According to DFT (PBEsol), HgGeCl6 (R-3) (remark: without LO-TO splitting) has a top optical phonon of 303 cm-1.

According to DFT (r2SCAN), ordered Hf0.5Zr0.5CoAs (P-4m2, no. 115) has a hole mass (harmonic mean over directions) of 1.196 m_e.